formula, space group, theory, bipolar splitting [eV]
HfI6V, P-31m, r2SCAN+rVV10, 0.00
CoFe5O8, F-43m, r2SCAN+U, 1.4